1. (111) fluorite CdF2 surface (Fm-3m), 12.7 Å film: PW91 (remark: doubtful: it includes the strain energy of another functional's geometry) surface energy 0.33 J/m2
2. (100) Y2ScInN4 surface (I4/mmm), 7.2 Å film: r²SCAN+SOC (remark: doubtful: it includes the strain energy of another functional's geometry) surface energy 1.06 J/m2
3. (11-20) Zn3S2Se surface (P3m1), 3.9 Å film: PBE+D3(BJ) (remark: doubtful: it includes the strain energy of another functional's geometry) surface energy 0.51 J/m2
4. (100) SrCu2Sb2 surface (P4/nmm), 9.0 Å film: DFT-PBEsol surface energy 0.71 J/m2
5. HgCdSTe (R3m), (11-20) surface, 8.9 Å film: PET-OMat-S (machine-learned potential) surface energy 0.12 J/m2
6. (11-20) Ge2SiC surface (P3m1), 3.6 Å film: PET-OMAD-S (machine-learned potential) surface energy 0.68 J/m2
7. (001) rock-salt TiC surface, 10.7 Å film: DFT-PBEsol surface energy 1.88 J/m2; vs measured: TiC (Fm-3m): mean surface energy = 1.19 J/m² (face)
8. (100) ordered Ga0.2Al0.8P surface (I-4m2), 7.8 Å film: MACE-MPA-0+D3(BJ) (machine-learned potential) surface energy 1.06 J/m2
9. (110) HfSiTe4 surface (Cmc21), 7.6 Å film: DFT-PBE surface energy 0.52 J/m2
10. rock-salt LaSb (Fm-3m), (110) surface, 6.8 Å film: MACE-MPA-0 (machine-learned potential) surface energy 0.94 J/m2
11. (001) FeCo3 surface (C2/c), 4.0 Å film: MEAM (force field) surface energy 2.00 J/m2
12. (001) Ta2V surface (Fmmm), 13.3 Å film: DFT (LDA) (remark: doubtful: it includes the strain energy of another functional's geometry) surface energy 2.73 J/m2